Computed values

We ran GAM on CoPtNiCuAl4 (I4mm, tetragonal) and found that its density of states within about 0.4 eV of the Fermi level is 0.340 states/eV per atom, its spin polarisation near the Fermi level is -10.91 % and its largest spin moment on one atom is 1.056 μB.
When a neutral Co-on-Ir antisite in Ta4IrCo (P4/mcc) (24-atom cell) is calculated with HISS, the density of states within about 0.4 eV of the Fermi level is 0.627 states/eV per atom.
We ran BLYP on Zr3CoSi3 (C2/m, monoclinic) and found that its density of states within about 0.4 eV of the Fermi level is 0.564 states/eV per atom.
When Cd at the Au position (site 1 of 3) in ordered Ba0.8Sr0.2Au (P4/mmm, tetragonal) (Cd doping level: 20%) is calculated with rMS-RPBEl, the density of states within about 0.4 eV of the Fermi level is 0.743 states/eV per atom.
When As at the P position (next to 6 Ru and 3 Ti) in TiRuP (P31m, trigonal) (1 of 9 replaced) is calculated with HSE06, the density of states within about 0.4 eV of the Fermi level is 0.377 states/eV per atom.
We ran HSE06 on Cd at the Cu position in CaNi3CuB (P6/mmm, hexagonal) (1 of 6 replaced) and found that its density of states within about 0.4 eV of the Fermi level is 0.255 states/eV per atom.
We ran PBEsol on a neutral Pt vacancy (site 4 of 5) in MoCrPt14 (P4/mmm, tetragonal) (32 atoms/cell) and found that its density of states within about 0.4 eV of the Fermi level is 1.060 states/eV per atom, its spin polarisation near the Fermi level is 14.74 %, its net spin moment of the cell is 4.212 μB and its largest spin moment on one atom is 2.454 μB.
When Hf2TiN3 (P21/m) is calculated with PBEsol, the density of states within about 0.4 eV of the Fermi level is 0.345 states/eV per atom.
When Zr at the Ti position (site 4 of 4) in ordered Hf0.125Ti0.875N (C2/m, monoclinic) (1 of 21 replaced) is calculated with HSEsol (remark: doubtful: the cell isn't fully relaxed), the density of states within about 0.4 eV of the Fermi level is 0.312 states/eV per atom.
When Hf3TaS2Se6 (P2/m, monoclinic) is calculated with r²SCAN+D3(BJ), the density of states within about 0.4 eV of the Fermi level is 0.283 states/eV per atom.
When Ge at the As position (site 2 of 3) in Sr2MgCu3As4 (P-4m2, tetragonal) (1 of 16 replaced) is calculated with optB86b-vdW, the density of states within about 0.4 eV of the Fermi level is 0.189 states/eV per atom.
When Sc3InN2 (P63/mmc) is calculated with r2SCAN, the density of states within about 0.4 eV of the Fermi level is 0.313 states/eV per atom.
We ran HSE06 on Y9Zn2Ga (Cmmm) and found that its density of states within about 0.4 eV of the Fermi level is 0.940 states/eV per atom, its shear modulus (Hill average) is 32.37 GPa, its Young's modulus (Hill average) is 79.45 GPa, its highest zone-centre vibration of the computed cell is 168.3 cm⁻¹, its energy of mixing from Y3Zn and Y3Ga in the P4/mmm structure is -5.812 meV/atom and its Poisson's ratio (Hill average) is 0.227.
When La2ZrRh4Sb3 (P-4m2, tetragonal) is calculated with HSE06, the density of states within about 0.4 eV of the Fermi level is 0.529 states/eV per atom.
We ran MS-B86bl on Fe12PtPd3 (Im-3m, cubic) and found that its density of states within about 0.4 eV of the Fermi level is 0.925 states/eV per atom, its spin polarisation near the Fermi level is -67.19 % and its largest spin moment on one atom is 2.819 μB.
We ran LDA on a neutral Se vacancy in Sc5Se4 (I4/m, tetragonal) (27 atoms/cell) and found that its density of states within about 0.4 eV of the Fermi level is 0.928 states/eV per atom.
We ran r²SCAN+rVV10 on Pb substituting for In in Mg2RuIn (P63/mmc) (1 in 8) and found that its density of states within about 0.4 eV of the Fermi level is 0.522 states/eV per atom.
When MoRuGe2 (P21, monoclinic) is calculated with LDA (VWN), the density of states within about 0.4 eV of the Fermi level is 0.679 states/eV per atom.
When a neutral Au vacancy (site 3 of 3) in NiAu5Cu6 (Cmmm) (36-atom cell) is calculated with optB88-vdW, the density of states within about 0.4 eV of the Fermi level is 0.358 states/eV per atom.
We ran r²SCAN+SOC on Ca2PdAu3In2 (P3m1, trigonal) and found that its density of states within about 0.4 eV of the Fermi level is 0.417 states/eV per atom.
We ran LDA on As at the Te position (site 1 of 4) in TiMoTe4 (P-3m1, trigonal) (1 of 24 replaced) and found that its density of states within about 0.4 eV of the Fermi level is 0.431 states/eV per atom.
When Ag at the Pd position in Pd3AuSn2Sb6 (R-3, rhombohedral) (1 of 6 replaced) is calculated with HSEsol, the density of states within about 0.4 eV of the Fermi level is 0.348 states/eV per atom.
We ran HSE12 on Si at the Nb position (next to 5 Au and 9 Nb) in Nb3Au2 (I4/mmm, tetragonal) (Si doping level: 16.7%) and found that its density of states within about 0.4 eV of the Fermi level is 0.481 states/eV per atom.
We ran r²SCAN+SOC on Yb9Si14Ge (R3) and found that its density of states within about 0.4 eV of the Fermi level is 3.538 states/eV per atom.